DFT results

With LAK on r²SCAN geometries, we obtain for an O atom (bonded to 4 In; 3.43 Å from the defect) at an O vacancy (charge +2; the missing O was bonded to 3 In; nearest metals In at 2.2 Å, In at 2.5 Å, In at 3.1 Å, Ga at 3.5 Å and In at 3.5 Å) in a-In–Ga–Zn–O with cation ratio In:Ga:Zn = 3:1:1 (remark: such values missed their lab check; a learned potential made the glass) a ¹⁷O quadrupole coupling constant (C_Q) of -1.72 MHz.
With r²SCAN with a full core hole, we obtain for an O atom (neighbours Ga at 1.84 Å (which has 4 O), Ga at 1.85 Å (4 O), Ga at 2.11 Å (6 O); 3.77 Å from the defect) at an O vacancy (charge +2; the missing O was bonded to 3 Ga; nearest metals Ga at 1.6 Å, Ga at 2.5 Å, Ga at 2.7 Å, Ga at 3.2 Å and Ga at 3.3 Å) in a-Ga$_2$O$_3$ (remark: such values missed their lab check; a learned potential made the glass) an E$_{onset}$(with defect) − E$_{onset}$(without defect) for the same atom's O K-edge absorption of 0.35 eV and an O K-edge NEXAFS centroid shift referenced to the same atom without the defect of 0.08 eV.